Calculated properties

- TiWSe2Te2 in No. 187: TASK density of electronic states g(E) within roughly 0.2 eV on either side of the Fermi level 0.197 states/eV per atom
- Mo4Si3Ge in C2/m: DFT (LDA) density of electronic states g(E) within roughly 0.2 eV on either side of the Fermi level 0.736 states/eV per atom
- Ti4AgZn in No. 123: TPSS density of electronic states g(E) within roughly 0.2 eV on either side of the Fermi level 0.743 states/eV per atom
- VAu in No. 129, at 8 GPa: rSCAN density of electronic states g(E) within roughly 0.2 eV on either side of the Fermi level 0.559 states/eV per atom, avg. Fermi velocity v_F 3.952 10⁵ m/s, spin polarization around the Fermi energy 26.86 %, maximum site-projected spin moment 0.843 μ_B
- GeNi3Si2 in No. 99, cell parameters taken from PtNi3Si2: mBEEF density of electronic states g(E) within roughly 0.2 eV on either side of the Fermi level 0.427 states/eV per atom
- IrAgCu2 in P4/mmm: HISS density of electronic states g(E) within roughly 0.2 eV on either side of the Fermi level 0.553 states/eV per atom, avg. Fermi velocity v_F 5.437 10⁵ m/s, second-order elastic constant C11 141.0 GPa, second-order elastic constant C12 228.5 GPa, second-order elastic constant C13 134.0 GPa, second-order elastic constant C33 165.0 GPa
- AuAgIn2O4 in No. 187, at 4 GPa: vdW-DF3-opt2 density of electronic states g(E) within roughly 0.2 eV on either side of the Fermi level 0.139 states/eV per atom
- BaLaAu2As2 in P-3m1: mBEEF density of electronic states g(E) within roughly 0.2 eV on either side of the Fermi level 0.424 states/eV per atom